Calculated properties

compound & case & method & highest local vibrational mode (LVM) frequency with only this atom allowed to move [cm⁻¹] & Einstein wavenumber along the intermediate principal axis (all other atoms fixed) [cm⁻¹] & lowest principal Einstein frequency of the atom with the rest of the lattice held fixed [cm⁻¹] \\
\hline
m-HfO2 & complex formed by a native O interstitial and a native O interstitial, charge +2, C1 symmetry, atom: the defect's O with the shorter distance to its nearest O, with 2 O and 2 Hf as neighbours & r2SCAN & 624 & 505 & 361 \\